DFT results

formula, symmetry, system, functional, result
Mg2Rh5AlB2, P4/mbm, "Ni substituting for Rh (4-fold site), 10% Ni", r2SCAN, "lattice constant a 9.248 Å; lattice constant c 2.911 Å; ⟨d_NN⟩ (dopant site, 4-fold coordination) 2.115 Å; relative variation of the volume per atom -1.497 %"
BaMgAu, P6̄m2, -, r2SCAN, lattice constant a 4.768 Å; lattice constant c 4.804 Å